Computed values

compound & symmetry & functional & result \\
\hline
RuSe4 & C2/m & DFT-PBEsol & enthalpy of formation -0.19 eV atom⁻¹ \\
tetragonal ZnY2Pd3 & #123 & DFT-PBEsol & volume 18.4 Å³ per atom \\
HfHgS2 & R-3m & DFT-r2SCAN & volume 25.7 Å³ per atom \\
rhombohedral KBa2O6Br & #148 & GAM & enthalpy of formation -1.10 eV atom⁻¹ \\